Calculated properties

formula  system  theory  remark  result
Zn on Ta's site in amorphous Ru37Ta37N26  mean over sites  DFT (r2SCAN)  not checked against measurements; a learned potential made the glass; only 2 sites gave a value  substitution energy relative to bulk Zn and bulk Ta 1.80 eV
Nb substituting for Ta in amorphous Ta4N  average over sites  RPBE on r2SCAN geometries  not checked against measurements; a learned potential made the glass  substitution energy relative to bulk Nb and bulk Ta -0.02 eV
Ta in place of one Ti atom 4.2 Å below the Si-terminated C49-TiSi2(021) surface  axes a < c < b  RPBE on rescaled rev-vdW-DF2 geometries  the same calculation in rev-vdW-DF2 missed its lab check on pure metals; the real surface would probably be partly covered by its own adatoms  Ta-for-Ti substitution energy vs. solid tantalum and titanium 0.46 eV; solute segregation energy (zero at the corresponding site 4.5 Å deep, negative where this site is more stable) -0.07 eV
Re substituting for Zr in amorphous Cu50Zr50  average over sites  PBEsol on r2SCAN geometries  not checked against measurements; a learned potential made the glass; only 1 site gave a value  substitution energy relative to bulk Re and bulk Zr 0.87 eV
Hf substituted for one Ta atom 3.3 Å beneath the N-terminated (10-11) surface of ε-TaN  -  rev-vdW-DF2  this method missed its lab check on pure metals  Hf-for-Ta substitution energy vs. solid hafnium and tantalum -0.67 eV
La substituting for Hf in amorphous Hf41Si11N48  average over sites  PBEsol on r2SCAN geometries  not checked against measurements; a learned potential made the glass  substitution energy relative to bulk La and bulk Hf 0.78 eV
Ga on Ru's site in amorphous Ru70Ta30  mean over sites  DFT (r2SCAN)  not checked against measurements; a learned potential made the glass  substitution energy relative to bulk Ga and bulk Ru -0.47 eV
Sn in place of one Mo atom 1.2 Å below the Si-terminated hexagonal MoSi2(10-11) surface  Sn relaxes off the site  rev-vdW-DF2  this method missed its lab check on pure metals  E_f(Sn_Mo) with μ_Sn from solid α-Sn and μ_Mo from solid Mo 1.60 eV; solute segregation energy (zero at the corresponding site 4.6 Å deep, negative where this site is more stable) -3.54 eV
Mg in place of one Ti atom 5.1 Å below the Si/Ti-terminated TiSi(210) surface  axes b < c < a  r2SCAN+rVV10 on rescaled rev-vdW-DF2 geometries  the same calculation in rev-vdW-DF2 missed its lab check on pure metals  Mg-for-Ti substitution energy vs. solid magnesium and titanium 2.46 eV
substitutional H at a site 4.4 Å below the Ru(10-11) surface  including vacancy formation, with H sitting at the side of the vacancy  BEEF-vdW on rescaled rev-vdW-DF2 geometries  the same calculation in rev-vdW-DF2 missed its lab check on pure metals  substitutional formation energy of H on the Ru site relative to ½ H2(g) and bulk Ru 2.67 eV
Nb in place of one Ni atom 4.4 Å below the Ni-terminated δ-Ni2Si(100) surface  axes b < a < c  BEEF-vdW on rescaled rev-vdW-DF2 geometries  the same calculation in rev-vdW-DF2 missed its lab check on pure metals; the clean slab may be magnetic  ΔE for host + Nb(s) → host with Nb replacing one Ni + Ni(s, ferromagnetic) 0.81 eV
La substituting for Ti in amorphous Ti47N33O20  average over sites  RPBE on r2SCAN geometries  not checked against measurements; a learned potential made the glass  substitution energy relative to bulk La and bulk Ti 2.03 eV
Sc substituting for one Mo atom at a depth of 4.1 Å in Si-terminated Mo3Si(110)  -  r2SCAN+rVV10 on rescaled rev-vdW-DF2 geometries  the same calculation in rev-vdW-DF2 missed its lab check on pure metals  Sc-for-Mo substitution energy vs. solid scandium and molybdenum 0.01 eV
single Ni-for-Si substitution 3.8 Å under the mixed Co–Si termination of CoSi2(110)  -  r2SCAN+rVV10 on rescaled rev-vdW-DF2 geometries  the same calculation in rev-vdW-DF2 missed its lab check on pure metals  Ni-for-Si replacement energy (reference states: ferromagnetic solid for Ni, elemental solid for Si) 1.21 eV
Nb substituting for one Ir atom at a depth of 3.5 Å in Si-terminated IrSi(011)  axis convention b < a < c  rev-vdW-DF2  this method missed its lab check on pure metals  Nb-for-Ir substitution energy vs. solid niobium and iridium 0.67 eV
Ir substituting for one Ni atom at a depth of 0.7 Å in Si-terminated NiSi2(111)  -  BEEF-vdW on rescaled rev-vdW-DF2 geometries  the same calculation in rev-vdW-DF2 missed its lab check on pure metals  ΔE for host + Ir(s) → host with Ir replacing one Ni + Ni(s, ferromagnetic) -0.46 eV; solute segregation energy (zero at the corresponding site 3.8 Å deep, negative where this site is more stable) 0.19 eV
K substituting for Cu in amorphous Cu50Ta50  average over sites  PBEsol on r2SCAN geometries  not checked against measurements; a learned potential made the glass; only 2 sites gave a value  substitution energy relative to bulk K and bulk Cu 5.03 eV
Sc in place of one Ta atom 3.3 Å below the Si-terminated TaSi2(10-12) surface  -  r2SCAN+rVV10 on rescaled rev-vdW-DF2 geometries  the same calculation in rev-vdW-DF2 missed its lab check on pure metals  Sc-for-Ta substitution energy vs. solid scandium and tantalum 0.33 eV; solute segregation energy (zero at the corresponding site 4.2 Å deep, negative where this site is more stable) -0.24 eV
hydrogen incorporated at one Al lattice site 2.8 Å beneath the RuAl(100) surface (Al-terminated)  including vacancy formation, with H sitting at the side of the vacancy  RPBE on rescaled rev-vdW-DF2 geometries  the same calculation in rev-vdW-DF2 missed its lab check on pure metals  substitutional formation energy of H on the Al site relative to ½ H2(g) and bulk Al 3.75 eV; solute segregation energy (zero at the corresponding site 5.8 Å deep, negative where this site is more stable) -0.19 eV
Hf substituting for Ti in amorphous TiSi  average over sites  RPBE on r2SCAN geometries  not checked against measurements; a learned potential made the glass  substitution energy relative to bulk Hf and bulk Ti 0.05 eV
Pd substituting for one Ti atom at a depth of 1.3 Å in Al-terminated Al3Ti(110)  -  BEEF-vdW on rescaled rev-vdW-DF2 geometries  the same calculation in rev-vdW-DF2 missed its lab check on pure metals  Pd-for-Ti substitution energy vs. solid palladium and titanium 0.14 eV; solute segregation energy (zero at the corresponding site 4.0 Å deep, negative where this site is more stable) 0.19 eV
Y substituting for W in amorphous WSi2  average over sites  PBEsol on r2SCAN geometries  not checked against measurements; a learned potential made the glass  substitution energy relative to bulk Y and bulk W 0.26 eV
Ir in place of one Si atom in the top plane of the Si-terminated NbSi2(10-12) surface  Ir relaxes off the site  rev-vdW-DF2  this method missed its lab check on pure metals  Ir-for-Si substitution energy vs. solid iridium and silicon 1.49 eV; solute segregation energy (zero at the corresponding site 4.1 Å deep, negative where this site is more stable) 0.04 eV
one Ir dopant at a first-layer Rh lattice site of the Rh(110) slab  -  BEEF-vdW on rescaled rev-vdW-DF2 geometries  the same calculation in rev-vdW-DF2 missed its lab check on pure metals  Ir-for-Rh substitution energy vs. solid iridium and rhodium 0.29 eV; solute segregation energy (zero at the corresponding site 5.2 Å deep, negative where this site is more stable) 0.33 eV